First-principles data

[PW6B95-D3(BJ)//ωB97X-D3(BJ)] reactant complex (RC) of the silylation MoI4(g) + SiHCl3(g) → Mo(SiCl3)I3(g) + HI(g), triplet (remark: not checked against measurements): enthalpy relative to the separated reactants at 298 K = -16.9 kJ mol⁻¹